With r2SCAN on r2SCAN+rVV10 geometries, we obtain for a C atom (in a molecule with no bond to the surface; bonded to O and 3 C) of intact adsorbed tBuOH on OH-terminated amorphous SiO2 (4.1 OH nm⁻²) (at a coverage of 0.69/nm²) (remark: one small patch, and a learned potential made the glass; the surface is metastable, as it has a lower form) a Bader charge of C (ground state) of 0.44 e, a Bader charge of C (with the core hole, counting its charge) of -0.60 e and an adsorbate's gain of Bader electrons with the core hole (which overstates the charge transfer) of 0.07. Calculations on C at an interstitial site (C_i) in VSi2 (No. 180) (ground-state configuration, C adjacent to 4 Si and 4 V) with DFT-r2SCAN yield a Bader charge of C of -2.65 e and a Bader volume of C of 13.0 Å³. Calculations on a C atom (bonded to H, 2 C and Hf; one of 5 alike) of intact adsorbed HfCp(NMe2)3 on bare Al(111) (coverage 0.91 per nm²) with r2SCAN on r2SCAN+rVV10 geometries (remark: the hole is probably overscreened in this small cell; a charge-transfer final state, so the main line may lie higher) yield a Bader charge of C (with the core hole, counting its charge) of -1.29 e and an adsorbate's gain of Bader electrons with the core hole (which overstates the charge transfer) of 0.74. Calculations on a C atom (in C5H7O2; bonded to 3 H and C; 2.8 Å above the adsorbate-free surface's top heavy atom) of reacted acetylacetone (enol) (split into C5H7O2 (on Ga) and H (on O)) on hydroxylated (010) face of beta-Ga2O3 bearing 5.8 terminal and 5.8 bridging OH groups per square nanometer (at a coverage of 0.73/nm²) with r2SCAN on r2SCAN+rVV10 geometries (remark: other products may be lower) yield a Bader charge of C (ground state) of -0.01 e, a Bader charge of C (with the core hole, counting its charge) of -1.12 e and an adsorbate's gain of Bader electrons with the core hole (which overstates the charge transfer) of 0.10.